DFT results

According to PET-OMat-S (machine-learned potential), Ti2Fe2RhCuAl2 (P-4m2) (remark: without LO-TO splitting) has a highest optical phonon frequency at Γ of 379 1/cm. According to PBEsol, Y2TaNbSi2 (P-4m2) (remark: without LO-TO splitting) has a highest optical phonon frequency at Γ of 319 1/cm. At the PET-OMAD-S (machine-learned potential) level, Sc5GaAs6 (P4/mmm) (remark: without LO-TO splitting) shows a highest optical phonon frequency at Γ of 245 1/cm. At the PBEsol level, AuPd2InSn4 (P-3m1) (remark: without LO-TO splitting) shows a highest optical phonon frequency at Γ of 192 1/cm. According to vdW-DF2, LaAuCdAs2 (P3m1) (remark: without LO-TO splitting) has a highest optical phonon frequency at Γ of 146 1/cm. According to EAM (force field), Ti2Fe7 (Fmmm) (remark: without LO-TO splitting) has a highest optical phonon frequency at Γ of 447 1/cm. According to SevenNet-0 (machine-learned potential), Hg4GeSTe4 (I4mm) (remark: without LO-TO splitting) has a highest optical phonon frequency at Γ of 320 1/cm. At the PET-OMAD-S (machine-learned potential) level, Ga5Al3NSb7 (Pmm2) (remark: without LO-TO splitting) shows a highest optical phonon frequency at Γ of 484 1/cm. According to r2SCAN, Ru4NiGe5 (C2/m) (remark: without LO-TO splitting) has a highest optical phonon frequency at Γ of 224 1/cm. According to PET-OMat-S (machine-learned potential), Ti2In3 (Fdd2) (remark: without LO-TO splitting) has a highest optical phonon frequency at Γ of 222 1/cm. At the PET-OMAD-S (machine-learned potential) level, BaSn6 (Cmcm) (remark: without LO-TO splitting) shows a highest optical phonon frequency at Γ of 168 1/cm. At the PET-MAD-S 1.6 (machine-learned potential) level, Pb3Zn5S6Se2 (P3m1) (remark: without LO-TO splitting) shows a highest optical phonon frequency at Γ of 316 1/cm. At the EAM (force field) level, CoAgCu6 (P2/m) (remark: without LO-TO splitting) shows a highest optical phonon frequency at Γ of 272 1/cm. According to PET-OMat-S (machine-learned potential), Ir8Co (I4/mmm) (remark: without LO-TO splitting) has a highest optical phonon frequency at Γ of 194 1/cm. At the r²SCAN+D3(BJ) level, C7H7Cl2CuN7 (P-1) (remark: without LO-TO splitting) shows a highest optical phonon frequency at Γ of 3182 1/cm. At the PET-OMat-S (machine-learned potential) level, Cr3SnO8 (P2) (remark: without LO-TO splitting) shows a highest optical phonon frequency at Γ of 675 1/cm.